{"compound": "pristine TiN(100)", "system": "reaction SiMe2(nOct)(NMe2) → C12H28NSi* + H* (by C-H scission, with the H going to the surface's N; SiMe2(nOct)(NMe2) = (dimethylamino)dimethyl(octyl)silane), A = 1.78 nm², P = 10 Pa", "method": "transition-state theory on r2SCAN+rVV10", "remark": "this method missed its lab check on sticking probabilities; crowded by its periodic images; with estimated vibrations", "log10 of the prefactor of the reaction from the adsorbed state in s⁻¹ (250 °C)": 12.6, "log10 of the rate constant of the reaction from the adsorbed state in s⁻¹ (250 °C)": 2.4}
{"compound": "bare Ru(0001)", "system": "reaction [C12H28NSi]* + HfCl4 → Cl* + [C12H28NSi]HfCl3* at a full inhibitor layer of (dimethylamino)dimethyl(octyl)silane (bound by SiMe2(nOct)(NMe2) → SiC12H28N* + ½ H2; 1.9 per nm²), 1.57 nm² cell, gas at 10 Pa", "method": "transition-state theory on r2SCAN+rVV10", "remark": "not checked against measurements; an unconfirmed saddle; with estimated vibrations", "log10 of the prefactor of the reaction from the adsorbed state in s⁻¹ (250 °C)": 12.0, "log10 of the rate constant of the reaction from the adsorbed state in s⁻¹ (250 °C)": 2.7}
{"compound": "bare (111) face of copper", "system": "reaction [C4H9S]* + Ru(PhEt)(Et-chd) → [C4H9S]Ru(PhEt)* + Et-chd (Ru(PhEt)(Et-chd) = (1-ethyl-1,4-cyclohexadiene)(ethylbenzene)ruthenium) at a full inhibitor layer of butanethiol (bound by BuSH → C4H9S* + ½ H2; 6.1 per nm²), A = 1.48 nm², P = 10 Pa", "method": "transition-state theory on r2SCAN+rVV10", "remark": "not checked against measurements; from a constrained structure, not a true saddle; its electronic state is in doubt; with estimated vibrations", "log10 of the prefactor of the reaction from the adsorbed state in s⁻¹ (250 °C)": 15.9, "log10 of the rate constant of the reaction from the adsorbed state in s⁻¹ (250 °C)": -57.8}
{"compound": "amorphous HfO2 with 6.7 OH per nm²", "system": "reaction O-H* + GaCl3 → O-GaCl2* + HCl at a full inhibitor layer of (dimethylamino)trimethylsilane (bound by SiMe3(NMe2) + H* → SiC3H9* + C2H7N; 2.5 per nm²), less one molecule per cell,, 1.19 nm² cell, gas at 10 Pa", "method": "transition-state theory on r2SCAN+rVV10", "remark": "not checked against measurements; from a constrained structure, not a true saddle; one patch of a glass that a learned potential made; the true top may be higher; with estimated vibrations", "log10 of the prefactor of the reaction from the adsorbed state in s⁻¹ (250 °C)": 13.1}
{"compound": "bare (110) face of tungsten", "system": "reaction Mo(NtBu)2(NMe2)2 → Mo(NtBu)(NMe2)2* + NtBu* (Mo(NtBu)2(NMe2)2 = bis(tert-butylimido)bis(dimethylamido)molybdenum) at a full inhibitor layer of butanethiol (bound by BuSH → C4H9S* + ½ H2; 6.1 per nm²), less one molecule per cell,, A = 1.48 nm², P = 10 Pa", "method": "transition-state theory on r2SCAN+rVV10", "remark": "not checked against measurements; a surface atom is drawn up, over an unknown barrier; from a constrained structure, not a true saddle; its electronic state is in doubt; the reference layer relaxed to a lower form; with estimated vibrations", "log10 of the prefactor of the reaction from the adsorbed state in s⁻¹ (250 °C)": 9.2, "log10 of the rate constant of the reaction from the adsorbed state in s⁻¹ (250 °C)": -62.9}
{"compound": "non-crystalline SiO2 with 4.1 surface OH groups per square nanometer", "system": "reaction O-H* + Si(NCO)4 → O-Si(NCO)3* + HNCO at a full inhibitor layer of (dimethylamino)trimethylsilane (bound by SiMe3(NMe2) + H* → SiC3H9* + C2H7N; 2.8 per nm²), A = 1.45 nm², P = 10 Pa", "method": "transition-state theory on r2SCAN+rVV10", "remark": "not checked against measurements; one patch of a glass that a learned potential made; the slab has a lower form; with estimated vibrations", "log10 of the prefactor of the reaction from the adsorbed state in s⁻¹ (250 °C)": 10.0, "log10 of the rate constant of the reaction from the adsorbed state in s⁻¹ (250 °C)": -14.3}
{"compound": "non-crystalline Al2O3 with 7.2 surface OH groups per square nanometer", "system": "reaction O-H* + MoCl5 → O-MoCl4* + HCl at a full inhibitor layer of octylphosphonic acid (bound by OctPO3H2 → OctPO3H2*; 4.5 per nm²), A = 1.11 nm², P = 10 Pa", "method": "transition-state theory on r2SCAN+rVV10", "remark": "not checked against measurements; from a constrained structure, not a true saddle; one patch of a glass that a learned potential made; the reference layer relaxed to a lower form; the slab has a lower form; with estimated vibrations", "log10 of the prefactor of the reaction from the adsorbed state in s⁻¹ (400 °C)": 10.3, "log10 of the rate constant of the reaction from the adsorbed state in s⁻¹ (400 °C)": -25.9}